## amorphous InGaZnO4 of low density (5.53 g/cm³), O atom (bonded to 2 In and 1 Ga; 3.76 Å from the defect) at interstitial H (charge +1; as a hydroxyl; nearest metals Ga at 2.3 Å, Ga at 2.3 Å, Zn at 2.5 Å, In at 2.9 Å and In at 3.0 Å)
LAK on r2SCAN geometries results
remark: such values missed their lab check; a learned potential made the glass; includes a lasting rearrangement of the glass
¹⁷O quadrupolar coupling constant C_Q: 5.05 MHz